When Mn2Ge (P63/mmc) is calculated with r2SCAN, the magnetic moment is 0.0 μB/atom.
When LaPaO4 (I41/amd) is calculated with r2SCAN, the magnetic moment is 0.0 μB/atom.
We ran r2SCAN on TaRhSb (Pnma) and found that its volume is 17 Å³/atom.
We ran r2SCAN on melilite-type Na2LiBe2F7 and found that its electronic permittivity by r2SCAN is 1.78.